Calculated properties

Formula & Symmetry & Theory & Magnetic moment per atom [μB per atom] \\
\hline
monoclinic KSnClF2 & P2_1/m, monoclinic & r2SCAN+rVV10 & 0.0 \\
AgSiBTe4 & I-4 & r2SCAN+rVV10 & 0.0 \\
orthorhombic V2BeAl4Si & Pmm2, orthorhombic & PBE & 0.0 \\
YBO3 & R-3c & r2SCAN & 0.0 \\